{"formula": "Si: silicon with 2 Si and 1 Sn added, structure 136142", "xc": "PBEsol", "E_rel (start = 0) [eV]": -1.94}